Computed values

Within RPBE, the (101) surface plane of dizirconium silicide (I4/mcm) (8.2 Å thick) is found to have a vacuum work function of 2.78 eV. When ZnTe (zincblende, F-43m) is measured, the electron affinity is 3.53 eV. Within GGA-PBEsol, the (110) surface plane of zinc-blende ZnTe (8.7 Å thick) is found to have an electron affinity (EA) of 3.50 eV. Within GGA-PBE, a neutral Zr vacancy defect in ordered Hf₀.₅Zr₀.₅O₂ (Pc) (24-atom supercell, referenced to the pure elements) is found to have a formation energy E_f of 15.55 eV. Mn₃Sn intermetallic (P6₃/mmc) was studied in GGA-PBEsol, where its net spin moment equals 1.25 μB per atom. The (100) surface of BaCuTeF (P4/nmm) (6.5 Å film) was studied in MS2, where its ionization potential (IP) equals 2.89 eV. Within GGA-PBEsol, neutral antisite Na on the As sublattice in sodium manganese arsenide NaMnAs (P4/nmm) (cell size N_atoms = 24) is found to have a calculated highest occupied to lowest unoccupied eigenvalue gap of 0.000 eV. Within PBEsol+D3, the (112̄0) surface plane of 2H-aluminum phosphide (9.7 Å thick) (remark: doubtful: it includes the strain energy of another functional's geometry) is found to have a surface energy σ of 1.07 J m-2. Within WC, the palladium nickel silicide PdNiSi₂ (Pmn2₁) is found to have a density of states N(E) averaged over approximately EF ± 0.2 eV of 0.289 states/eV per atom. Neutral antisite Ge on the Sn sublattice (site 1 of 3) in ordered Sn₀.₃Ge₀.₇ (Cm) (30-atom supercell, Sn-rich conditions) was studied in PET-OMat-S (machine-learned potential), where its formation energy E_f equals -0.36 eV. An O-on-N substitution in Ti₂CN (Pmmn) (substituted fraction x = 1/8) was studied in GGA-PBE, where its density of states N(E) averaged over approximately EF ± 0.4 eV equals 0.304 states/eV per atom. Within PBE+D2, the (101̄1) surface plane of titanium oxide Ti₃O₂ (R3̄c) (8.4 Å thick) is found to have a calculated bandgap energy of 0.00 eV. Within LDA, a sheet of TlI (Cmcm) (2 layers) is found to have a cleavage energy Ecl of 0.39 J m-2.